Compound, System, Method, Remark, Vacuum level step across the film (positive-polarization side minus negative-polarization side) [eV]
a free-standing (111) film of 8 cation layers cut from polar orthorhombic (Pca21) Hf0.5Zr0.5O2, "polar axis c, Hf and Zr in alternate planes, with 4 × (O replaced by 2 F) on each face per 45 Å² cell", PBEsol on r2SCAN+rVV10 geometries, not checked against measurements, -1.74
"free-standing HfO2 slab (parent phase: polar orthorhombic Pca21, orientation: (011), cation layers: 8)", "polarization along c, NH substituted for O on both surfaces, 3 per surface per 37 Å² cell", HSE06 on r2SCAN+rVV10 geometries, not checked against measurements; it may have no barrier to the lower form; sensitive to the arrangement of H; only metastable, -0.92